First-principles data

LDA gives W₂Se₃Te (P3m1) (P3m1 atomic arrangement with 20% mixed pairs) (remark: doubtful: it includes the strain energy of another functional's geometry) a relative energy vs. the P-3m1 ordering with 20% heteroatomic pairs of -1.262 meV/atom.

LDA gives W₂SSe₃ (P-6m2) (P-6m2 atomic arrangement with 20% mixed pairs) (remark: doubtful: it includes the strain energy of another functional's geometry) a relative energy vs. the P-3m1 ordering with 20% heteroatomic pairs of 0.126 meV/atom.

BLYP predicts that W2S3Se (P-6m2) (P-6m2 order with 20% unlike pairs) (remark: doubtful: it includes the strain energy of another functional's geometry) has a relative energy vs. the P-3m1 ordering with 20% heteroatomic pairs of -0.154 meV/atom.